Calculated properties

With SOGGA11, we obtain for Cu-site Au (next to 6 Ag and 6 Cu) in Ag2Cu7 (R-3, no. 148) (1-in-28 replacement) (remark: doubtful: it includes the strain energy of another functional's geometry) a substitution energy of -0.34 eV.
With OFR2, we obtain for an Al4GaIr(010) slab (I41/amd, no. 141) (10.5 Å slab) (remark: doubtful: it includes the strain energy of another functional's geometry) a surface energy of 1.41 J/m².
With HSE06 hybrid DFT, we obtain for an AlAs4BGa2(010) slab (Cm, no. 8) (7.7 Å slab) a calculated band gap of 1.41 eV.
Calculations on O8SiTi3 (Cm, no. 8) with EV93 yield a calculated widest gap near the Fermi level of 2.848 eV and a calculated gap between filled and empty levels of 2.848 eV.
With DFT (PBEsol), we obtain for a Co3Ni2Pt4(001) slab (C2/m, no. 12) (15.0 Å slab) a work function of 4.66 eV.
With BLYP, we obtain for the (001) surface of CaCu4P2 (P42/mnm) (9.4 Å film) a density of states within about 0.2 eV of the Fermi level of 0.174 states/eV per atom.
Calculations on Cd-site Zn in Ag2CdSe4Si (I-42m, no. 121) (1-in-4 replacement) with MACE-MPA-0+D3(BJ) (machine-learned potential) yield a substitution energy of 0.03 eV.
Calculations on Al5CoNi2Ru2 (P4mm, no. 99) with MACE-MPA-0 (machine-learned potential) yield a bulk modulus of 176 GPa.
Calculations on As-site Si (site 1 of 2) in As5In8N3 (I-4m2, no. 119) (1-in-10 replacement) with SOGGA yield a density of states within about 0.4 eV of the Fermi level of 0.248 states/eV per atom.
Calculations on Cd2MgSe3 (Imm2, no. 44) with PET-OMat-S (machine-learned potential) yield an energy of formation of -0.83 eV per atom.
Calculations on a neutral Se vacancy in Ba4BiSe2 (I41/amd) (28-atom cell, from the pure elements) with PET-MAD-S 1.6 (machine-learned potential) yield a defect formation energy of 4.49 eV.
Calculations on a neutral O vacancy (4-fold site) in BaPbHf2O6 (Amm2) (40-atom cell) with DFT (PBEsol) yield a calculated gap between filled and empty levels of 1.556 eV.